First-principles data

isolated V adatom on the bare InP(110) surface by r2SCAN+rVV10 (remark: functionals disagree on its spin) => distance to the nearest P atom (at the easiest hop's saddle) 2.47 Å, height above the clean surface's outermost atom (at the easiest hop's saddle) 0.00 Å, Bader charge (at the easiest hop's saddle) 1.00 e, magnitude of its Hirshfeld spin moment (at the easiest hop's saddle) 2.83 μB